DFT results

Q: What does HSE06+SOC give for HgIn4As4Se (space group R3m)?
A: The electron effective mass is 0.03 m_0.

Task: estimate the HSE06 result for V3O4F2 (space group P1).
Answer: calculated smallest direct band-gap energy Eg,dir 1.23 eV

Q: What does r2SCAN give for ScNi3Al9 (space group R32)?
A: The minimum Ni–Al interatomic distance is 2.31 angstrom and the minimum Sc–Al interatomic distance is 2.91 angstrom.

Q: What does r2SCAN give for Rb2TeO4 (space group Ama2)?
A: The minimum Te–O interatomic distance is 1.82 angstrom and the minimum Rb–O interatomic distance is 2.86 angstrom.

Q: What does r2SCAN give for La2TaIr4Si3 (space group P-4m2)?
A: The ωp is 2.38 eV, the √⟨v_F²⟩ is 2.26 ×10⁵ m/s, the figure of merit ρ0λ is 25.0 ×10⁻¹⁶ Ω m², the smallest intraband plasma frequency is 1.28 eV, the largest principal value of ωp is 2.78 eV and the ρλ product along the best axis is 19.6 ×10⁻¹⁶ Ω m².

Task: estimate the r2SCAN result for Sc3Au2Al (space group P4/mmm).
Answer: heat of formation -0.73 eV atom⁻¹

Q: What does r2SCAN give for Sc6RhZn5 (space group Cmmm)?
A: The 400–700 nm absorption cross section per volume of a sphere in water in the small-particle limit is 19 μm²/μm³ and the 700–1350 nm absorption cross section per volume of a sphere in water in the small-particle limit is 7.8 μm²/μm³.

Q: What does r2SCAN shifted to the HSE06 gap give for MgAl2O4 (space group P3m1)?
A: The absorption threshold for vertical transitions at α = 1 μm⁻¹ is 6.80 eV, the calculated offset of the absorption onset above the band gap is 0.12 eV, the absorption threshold for vertical transitions at α = 10 μm⁻¹ is 7.74 eV, the α at 589 nm (direct transitions only) is 0.00 per μm and the limiting efficiency of a 0.5-micrometre-thick solar cell based on the direct absorption spectrum is 0.0 %.

Task: estimate the r2SCAN result for Fe4RhPd (space group F-43m).
Answer: principal component of the electric field gradient at the iron site -6.63 ×10²¹ V/m², (Vxx − Vyy)/Vzz at the Fe site 0.00, principal component of the electric field gradient at the rhodium site 0.00 ×10²¹ V/m² and principal component of the electric field gradient at the palladium site 0.00 ×10²¹ V/m²

Q: What does r2SCAN shifted to the HSE06 gap give for In2Nb3Cl9 (space group C2/m)?
A: The calculated offset of the absorption onset above the band gap is 0.07 eV, the absorption threshold for vertical transitions at α = 10 μm⁻¹ is 1.55 eV, the α at 589 nm (direct transitions only) is 0.00 per μm and the limiting efficiency of a 0.5-micrometre-thick solar cell based on the direct absorption spectrum is 18.8 %.

Task: estimate the r2SCAN result for Ca2CoRu3B4 (space group P-4m2).
Answer: elastic shear modulus 48.9 GPa, tensile modulus 126 GPa, Poisson coefficient 0.28, volumetric mass density 5.44 g cm⁻³, bulk modulus (K) 91.3 GPa and universal anisotropy index A^U 3.3

Task: estimate the r2SCAN+rVV10 result for Y6Ge2SbTe3 (space group C2/m).
Answer: interband ε2 at 0.5 eV 0.63, interband ε2 at 0.75 eV 0.28, interband ε2 at 1 eV 0.89, interband ε2 at 1.25 eV 5.3, interband ε2 at 1.5 eV 10 and interband ε2 at 2 eV 11

Task: estimate the r2SCAN result for Ce2Ni3Si5 (space group Ibam).
Answer: elastic tensor component C44 94.0 GPa, elastic tensor component C55 93.9 GPa and elastic tensor component C66 105 GPa

Task: estimate the r2SCAN+rVV10 result for TlAcTe2 (space group R-3m).
Answer: electron mass m* in the basal (ab) plane 0.46 m_0 and effective mass of electrons along the crystallographic c axis 1.1 m_0

Q: What does r2SCAN+rVV10 give for HgSnCl2 (space group R-3m)?
A: The valence-band separation Ev1 − Ev2 is 1.38 eV.

Q: What does r2SCAN+rVV10 give for Y3NTe3 (space group Pnma)?
A: The ⟨q_Bader⟩(Y) is 1.90 e, the ⟨q_Bader⟩(N) is -1.84 e and the ⟨q_Bader⟩(Te) is -1.29 e.

Q: What does r2SCAN give for Ca2Cu3InGa4 (space group P-4m2)?
A: The bare Drude plasma energy is 5.93 eV, the minimum principal-axis bare plasma energy ħω_p,min is 5.25 eV, the lowest volume plasmon energy Ep is 12.92 eV, the negative of the ratio of the real to the imaginary part of the permittivity at 633 nm is 0.61, the total solar absorptance of an opaque surface is 31 % and the daylight transmittance of a 10 nm film is 33 %.

Q: What does r2SCAN give for PrRh2Si2 (space group I4/mmm)?
A: The 400–700 nm absorption cross section per volume of a sphere in water in the small-particle limit is 20 μm²/μm³ and the 700–1350 nm absorption cross section per volume of a sphere in water in the small-particle limit is 5.6 μm²/μm³.

Task: estimate the r2SCAN+rVV10 result for CeHBrCl (space group P63mc).
Answer: spacing between the uppermost valence band and the next one of like spin 0.00 eV

Task: estimate the r2SCAN result for Ni4Pt4Cu5 (space group I4/m).
Answer: ρλ along the worst axis 14.5 ×10⁻¹⁶ Ω m² and current spin polarization 64 %

Task: estimate the r2SCAN+SOC result for Zn(H2PO4)2·2H2O (space group P21/c).
Answer: valence-band spin splitting 0.00 meV, coefficient α of the SOC-induced valence-band spin splitting 0.00 eV Å, CB spin splitting 0.00 meV and spin-splitting parameter α of the conduction band 0.00 eV Å

Task: estimate the r2SCAN result for BaIr3Ga2 (space group P6/mmm).
Answer: bulk modulus B 155 GPa

Q: What does r2SCAN give for Y6Mg23Zn (space group Fm-3m)?
A: The 450 nm reflectance is 69 %, the 550 nm reflectance is 67 %, the 633 nm reflectance is 66 % and the 650 nm reflectance is 66 %.

Task: estimate the r2SCAN result for Ca3Pd2Ag7 (space group R-3m).
Answer: 400–700 nm absorption cross section per volume of a sphere in water in the small-particle limit 35 μm²/μm³ and 700–1350 nm absorption cross section per volume of a sphere in water in the small-particle limit 3.7 μm²/μm³